Crystal	Symmetry	System	Method	Result
Mo$_{2}$Ta$_{2}$S$_{7}$Te	P3m1	uniaxial [1-100] strain of +1%, laterally clamped	rev-vdW-DF2	density of states within about 0.4 eV of the Fermi energy 0.370 states/eV per atom; E$_{strained}$ − E$_{unstrained}$ 1.103 meV/atom; uniaxial stress (tension positive) 1.868 GPa
Pt$_{14}$NbTi	P-1	-	r2SCAN	density of states within about 0.4 eV of the Fermi energy 0.822 states/eV per atom
VCrB8	Pmn21	at 8 GPa	r2SCAN	density of states within about 0.4 eV of the Fermi energy 0.234 states/eV per atom
FeMnLu$_{3}$Sb$_{3}$O$_{14}$	R-3m	using the La$_{3}$MnFeSb$_{3}$O$_{14}$ cell parameters	PBEsol	density of states within about 0.4 eV of the Fermi energy 0.240 states/eV per atom; spin polarization near the Fermi level -28.51 %; highest spin magnetic moment among all atomic sites 4.433 μ_B